{"compound": "La5ON4", "space_group": "I4/m", "method": "r²SCAN+rVV10", "shear modulus G [GPa]": 72, "modulus of elasticity [GPa]": 182}